DFT results

When nickel monoaluminide in Pm-3m, cubic (0.2 atomic percent excess aluminum) is calculated with PBEsol + transition-state theory with r2SCAN vibrations (remark: the same calculation in r2SCAN missed its lab check on diffusion in compounds; a lower path may exist), the Arrhenius activation energy at 300 °C of the net-transport (not tracer) diffusivity of whole formula units is 3.31 eV, the log10 of the net-transport (not tracer) diffusivity of whole formula units in cm²/s at 100 °C is -45.5, the log10 of the net-transport (not tracer) diffusivity of whole formula units in cm²/s at 300 °C is -30.4 and the log10 of the net-transport (not tracer) diffusivity of whole formula units in cm²/s at 400 °C is -26.0.
When the reaction Rh(CH3)F5* + H* → RhF5* + CH4* on Rh(111) is calculated with rev-vdW-DF2 (remark: this method puts whole depositions too far uphill), the reaction energy (each species adsorbed separately) is -0.55 eV.
When F_O in a-InGaZnO4 (cooling rate 270 K/ps) (where the removed O had bonds to Ga (1.88 and 2.22 Å) and In (2.18 and 2.30 Å)) is calculated with HSE (remark: a learned potential made the glass; not checked against measurements; one site in one model; may include the glass's own relaxation; includes a lasting rearrangement of the glass), the transition level below conduction band (+1/-1) is -0.35 eV.
When an In atom (bonded to 5 O and 1 H; to 6 O without the defect; 2.21 Å from the defect) at an O vacancy holding one H (charge -1; as H on metal; the missing O was bonded to 4 In; nearest metals In at 2.2 Å, In at 2.2 Å, In at 2.2 Å, In at 2.3 Å and In at 3.6 Å) in a-InGaZnO (In:Ga:Zn = 10:1:1) is calculated with r²SCAN (remark: such values missed their lab check, which had only other elements; a learned potential made the glass; it may ionize in a larger cell; metals trap two of the electrons, and in HSE06 such forms are almost never as stable as charge +1; the sign means little, as η is near 1), the quadrupole coupling C_Q of ¹¹⁵In is -228 MHz and the field-gradient asymmetry η is 0.96.
When the gas-phase dissociative electron attachment e⁻ + SiF3(NHMe) → SiF2(NHMe) + F⁻ is calculated with ωB97M-V//ωB97X-D3(BJ) (remark: not checked against measurements), the thermochemical threshold energy at 0 K is 3.70 eV.
We ran r²SCAN on two H sitting in one O vacancy of amorphous In-Ga oxide having In:Ga = 1:1 (8 sites able to capture electrons sampled, EF − E_CBM = 0) (remark: a learned potential made the glass; not checked against measurements) and found that its share of sites whose stable charge is +2 is 100 %.
When Sn-alloyed SrTiO3 perovskite with 5 Sn on the Ti sublattice per 8 formula units (monodomain at 0 K and constant strain, one unstressed quasi-random configuration, SG P1, pseudocubic lattice parameters a ≤ b ≤ c) is calculated with GGA-PBEsol (remark: the same calculation in r2SCAN+rVV10 missed its lab check; the cell is polar, so this may be a frozen ferroelectric's response; omits the quantum motion that keeps real SrTiO3 non-polar), the lowest principal static permittivity is 25.8, the middle principal static permittivity is 31.3 and the highest principal static permittivity is 34.4.
We ran HSE06 at r2SCAN's lattice on the C-H pair (C_i–H_i) in carbon in Fd-3m, cubic (charge +1, Cs symmetry, local vibrational mode: the highest of 6 found about its light atoms, mainly a stretch of C-H) and found that its harmonic wavenumber is 3823 cm-1.
When gaseous SiF3(OCH2CF3) (name: trifluoro(2,2,2-trifluoroethoxy)silane) is calculated with PBE0-D3(BJ)//ωB97X-D3(BJ) (remark: not checked against measurements; the ion is at best metastable), the adiabatic electron affinity is -0.11 eV and the anion vertical detachment energy is 2.56 eV.
We ran r2SCAN-D4/SMD//B3LYP-D4 on the wet-etch step in which HF in water breaks the Y-O bond of the Y2O3 cluster model YF2(H2O)-OY(OH)2(H2O) (3 additional explicit waters, etchant concentration 1 mol/L, via initial coordination of the entering group to the metal) (remark: this method missed its lab check; in ωB97M-V/SMD it lies below a neighboring minimum, so is no barrier from that side; includes the metal's uptake of water; the metal may hold too few waters; forms with a further bridge, which can be much lower, were left out) and found that its Gibbs energy of the second transition state relative to the separated reactants (2 H transfers, 25 °C) is -93.9 kJ/mol.
We ran PBEsol on r2SCAN geometries on Fe incorporated on the Al sublattice in ruthenium aluminide in Pm-3m, cubic (chemical-potential range limited by precipitation of the pure elements or by vacancies forming spontaneously, without other compounds as competing phases) (remark: not checked against measurements) and found that its solution energy (Ru-rich, Fe from bulk Fe) is 0.11 eV and its solution energy (Al-rich, Fe from bulk Fe) is 1.37 eV.
When an isolated B⁰–Kr⁰ atom pair (lowest state found, head-on (180° c.m. scattering), c.m. energies) is calculated with scalar-relativistic CCSD(T) (remark: not checked against measurements), the distance of closest approach (at 1 eV) is 2.096 Å, the distance of closest approach (at 3 eV) is 1.710 Å, the distance of closest approach (at 10 eV) is 1.364 Å, the distance of closest approach (at 30 eV) is 1.096 Å, the distance of closest approach (at 100 eV) is 0.812 Å and the distance of closest approach (at 300 eV) is 0.565 Å.
When the reaction cyclo[CH(SiH3)CHCHCHCH]* → cyclo[CH(SiH2)CHCHCHCH]* + H* on Si/Ti-terminated C54-TiSi2(131) (axes a < b < c) is calculated with optB88-vdW//rev-vdW-DF2 (remark: the same calculation in rev-vdW-DF2 missed its lab check), the activation barrier from the adsorbed reactant is 0.08 eV and the energy of the transition state relative to the gas-phase reactant is -2.11 eV.
We ran r2SCAN with spin–orbit coupling + Boltzmann transport with a constant mean free path on Pt5Al3 in Pbam, orthorhombic (r2SCAN-relaxed structure, c < a < b) (remark: the same calculation in r2SCAN missed its lab check) and found that its apparent carrier density from the size of the mean Hall coefficient at 295 K is 1.20 ×10²² cm⁻³ and its Hall mobility at 295 K per nm of mean free path is 2.49 cm²/(V s).
We ran GGA-PBEsol on polar Pca2₁ ZrO2 containing Ba on 3.12% of cation sites together with compensating O-site vacancies on 1.56% of O sites (film orientation (001), biaxial strain -2%, alloy model: one Zr31BaO63 SQS, domain state: single, tensor axes: 1 = long axis, 3 = P direction from the fluorite reference) (remark: not checked against measurements) and found that its elastic constant C44 is 82 GPa, its elastic constant C55 is 88 GPa and its elastic constant C66 is 124 GPa.
We ran RPBE//rev-vdW-DF2 on the reaction AlH(EtCp)* → AlH* + (EtCp)* on Al/Co-terminated CoAl(110) (remark: this method puts whole depositions too far uphill) and found that its reaction energy (each species adsorbed separately) is -0.35 eV.
We ran ωB97M-V//ωB97X-D3(BJ) on the appearance of Cl⁺ from gaseous BOCl under electron impact (co-products: BO + 2 e⁻) (remark: not checked against measurements) and found that its thermochemical threshold energy at 0 K is 18.25 eV.
When P21/c ZrO2 with 6.25% of the cations replaced by Pb, charge-balanced by O vacancies at 3.12% site concentration (0 GPa, Zr30Pb2O62 quasirandom supercell, single configuration) is calculated with DFT-LDA (remark: not checked against measurements), the energy relative to the polar Pca21 phase is -5.6 meV per formula unit.
We ran rev-vdW-DF2//r2SCAN+rVV10 on the reaction Hf* + HCOOH(g) → Hf(HCOO)* + H* (on O) at a top Hf atom (originally bonded to 6 O) on clean (-111)-oriented slab of monoclinic HfO2 (surface unit cell of 1.31 nm²) (remark: not checked against measurements) and found that its reaction energy of the ligand's uptake is -2.55 eV.
When thermal ALD cycle RuCp2/purge/O3/purge for Ru growth on Ru(0001) (doses: 10 Pa for 2 s then 100 Pa for 10 s, with 5 s purges) is calculated with a mean-field microkinetic model on rev-vdW-DF2 (worse than guessing on published processes) (remark: this model missed its lab check; the model has no sink for the precursor's carbon, so any that stays limits growth; rests on which adsorbates are assumed to crowd each other; the precursor may go on decomposing, so the real window may end far lower; the film may be impure), the lowest temperature of the ALD window (scanned from 50 to 400 °C) is 325 °C.
We ran ωB97X-D3(BJ) on the gas-phase silylation Pt(acac)2 + SiH4 → Pt(SiH3)(acac) + Hacac (Hacac: acetylacetone (enol), acac: acetylacetonate) and found that its transition-state entropy at 298 K and 1 bar (relative to the separated reactants, singlet path, step 2 of 2) is -120.6 J/(mol K) and its zero-point contribution to the transition-state enthalpy (relative to the separated reactants, singlet path, step 2 of 2) is 2.5 kJ/mol.
When an isolated Al⁰–Nb⁰ atom pair (lowest electronic state found, classical scattering, repulsive part of the potential, vs. center-of-mass energy) is calculated with scalar-relativistic MP2 (remark: not checked against measurements; less sure, as one determinant describes the pair poorly), the momentum-transfer cross section (at 100 eV) is 3.77 Å², the momentum-transfer cross section (at 300 eV) is 2.18 Å², the momentum-transfer cross section (at 1000 eV) is 1.04 Å² and the momentum-transfer cross section (at 3000 eV) is 0.494 Å².
When one impact of a neutral 35 eV Ar atom on rearranged form of amorphous SiO2 with F (incident along the normal, aimed at a point 0.1 Å from the middle of the widest gap between the top atoms, on a line that passes 1.84 Å from F 0.5 Å below the top and 1.56 Å from O 1.2 Å below the top, slab at 0 K, depths below the host's highest atom, negative above it) is calculated with r2SCAN molecular dynamics (remark: one trajectory, not a mean; a learned potential made the glass), the distance from the projectile to its nearest atom (at 411.3 fs) is 3.66 Å.
We ran r2SCAN ΔSCF on HSE06 geometries on a C atom (bonded to 1 H at 1.10 Å and 3 Si at 1.87 Å; 0.7 Å into the 4H-SiC from the interface) in a stack of nitrided SiO2/4H-SiC(11-20) (remark: atoms' shifts narrowly missed their lab check; one small model of the interface) and found that its core-level C 1s binding-energy shift (relative to the mean line inside the 4H-SiC) is 0.48 eV.